| Compound | Space group | System | Functional | Remark | Result |
|---|---|---|---|---|---|
| HfIr2In | I4/mmm | (100) surface, 6.4 Å film | PET-MAD-S 1.6 (machine-learned potential) | - | surface energy per unit area 2.07 J m-2 |
| W3ReSe4Te4 | Imm2 | - | MS-B86bl | - | average DOS within approximately ±0.4 eV of the Fermi level 0.213 states/eV per atom |
| Ba-La-Ag compound BaLa₃Ag₄ | P4/mmm | - | r2SCAN | - | average DOS within approximately ±0.4 eV of the Fermi level 0.889 states/eV per atom |
| Hf₂S (hafnium sulfide) | P3̄m1 | (112̄0) facet, film thickness 10.3 Å | HSE06 | doubtful: it includes the strain energy of another functional's geometry | surface energy per unit area 1.90 J m-2 |
| YRh3P | I4mm | Co substituting for Rh (12-fold site), 1 in 15 | r2SCAN | - | substitutional energy 1.04 eV |
| Y2Pt2In | P4/mbm | (100) surface, 3.8 Å film | SCAN+rVV10 | doubtful: it includes the strain energy of another functional's geometry | surface energy per unit area 1.57 J m-2 |
| Ni₆In₂N (nickel indium nitride) | Fm3̄m | (111) facet, film thickness 8.7 Å | r2SCAN+rVV10 | - | surface energy per unit area 1.60 J m-2 |
| Sr-Co-Ga compound SrCo₂Ga₂ | - | (100)-oriented slab, around 10 angstroms thick, outermost gallium swapped out for tin | BEEF-vdW | - | workfunction 3.73 eV |